Simulation summary

Task: estimate the r2SCAN meta-GGA result for YTi5 (space group P-62m).
Answer: average Bader charge of Y 1.10 e and average Bader charge of Ti -0.22 e